Simulation summary

Compound & Space group & Functional & Result \\
\hline
ordered Mg$_{0.5}$Zn$_{1.5}$GaPN$_4$ & P1, #1 & HSE06 & mean distance from Zn to its 4 nearest neighbours 2.030 Å \\
Rb$_3$Li$_3$Zn$_2$CdS$_6$ & F222, #22 & HSE06 & mean distance from Zn to its 4 nearest neighbours 2.391 Å \\
Mg4Zn4SeTe7 & Pmm2 & HSE06 & mean distance from Zn to its 4 nearest neighbours 2.659 Å \\
Zn$_3$CdHg$_2$S$_6$ & P1, #1 & HSE06 & mean distance from Zn to its 4 nearest neighbours 2.360 Å \\
ordered Zn$_{0.4}$Hg$_{0.6}$Se$_{0.2}$Te$_{0.8}$ & C2, #5 & r2SCAN & mean distance from Zn to its 4 nearest neighbours 2.612 Å; mean distance from Hg to its 4 nearest neighbours 2.813 Å \\
ordered Mg$_{0.75}$Zn$_{0.25}$HfN$_2$ & C2, #5 & HSE06 & mean distance from Zn to its 4 nearest neighbours 2.108 Å; mean distance from Mg to its 4 nearest neighbours 2.115 Å \\
Zn3BPO7 & Cm & r2SCAN & mean distance from Zn to its 4 nearest neighbours 2.026 Å \\
NaZn$_2$AlSeS$_3$ & Cm, #8 & PBEsol & mean distance from Zn to its 4 nearest neighbours 2.384 Å \\
BeZn$_3$SeTe$_3$ & Cm, #8 & HSE06 & mean distance from Zn to its 4 nearest neighbours 2.600 Å \\
BeZnHg3Te5 & Pm & r2SCAN & mean distance from Zn to its 4 nearest neighbours 2.655 Å; mean distance from Hg to its 4 nearest neighbours 2.812 Å \\
ordered Mg$_{0.25}$Zn$_{0.5}$Hg$_{0.25}$Se$_{0.25}$Te$_{0.75}$ & Pm, #6 & PBEsol & mean distance from Zn to its 4 nearest neighbours 2.612 Å; mean distance from Hg to its 4 nearest neighbours 2.773 Å \\
Cd2Hg2Mg3Zn3Se10 & Pm & PBEsol & mean distance from Zn to its 4 nearest neighbours 2.478 Å; mean distance from Mg to its 4 nearest neighbours 2.581 Å \\
ordered Mg$_{0.125}$Zn$_{0.875}$Se$_{0.125}$Te$_{0.875}$ & Pmm2, #25 & HSE06 & mean distance from Zn to its 4 nearest neighbours 2.648 Å \\